{"formula": "intermetallic TmPtCu3In", "sg": "R3m", "xc": "r2SCAN", "remark": "4f moments left out", "total magnetic moment per atom [μ_B/atom]": 0.00}
{"formula": "pyrochlore-type PbTiO3", "xc": "PBE", "total magnetic moment per atom [μ_B/atom]": 0.00}
{"formula": "titanium iron antimonide Ti5FeSb2", "sg": "I4/mcm", "xc": "r2SCAN", "remark": "the magnetic order is undecided", "total magnetic moment per atom [μ_B/atom]": 0.31}
{"formula": "manganese fluoride Mn2F5", "sg": "C2221", "xc": "r2SCAN+U", "remark": "the magnetic order is undecided", "total magnetic moment per atom [μ_B/atom]": 0.00}
{"formula": "LiGaGeSe4", "sg": "I-4", "xc": "r2SCAN+rVV10", "total magnetic moment per atom [μ_B/atom]": 0.00}
{"formula": "tantalum chromium germanide TaCrGe", "sg": "P4/nmm", "xc": "r2SCAN", "total magnetic moment per atom [μ_B/atom]": 0.00}
{"formula": "strontium thulium niobium oxide Sr2TmNbO6", "sg": "P21/c", "xc": "PBE", "remark": "4f moments left out", "total magnetic moment per atom [μ_B/atom]": 0.00}
{"formula": "Fe(OH)3", "sg": "Cc", "xc": "r2SCAN", "total magnetic moment per atom [μ_B/atom]": 0.00}
{"formula": "manganese palladium arsenide Mn2PdAs", "sg": "P21/m", "xc": "r2SCAN", "total magnetic moment per atom [μ_B/atom]": 0.00}
{"formula": "rubidium barium palladium sulfide RbBaPdS7", "sg": "Cm", "xc": "r2SCAN+rVV10", "total magnetic moment per atom [μ_B/atom]": 0.00}
{"formula": "ScNiSi", "sg": "P63/mmc", "xc": "r2SCAN", "total magnetic moment per atom [μ_B/atom]": 0.00}
{"formula": "vanadium antimonide V5Sb4", "sg": "I4/m", "xc": "r2SCAN", "total magnetic moment per atom [μ_B/atom]": 0.64}